Simulation summary

Within MS0, intermetallic ZrNbAl4 (F-43m) is found to have a density of states within about 0.2 eV of the Fermi level of 0.359 states/eV per atom.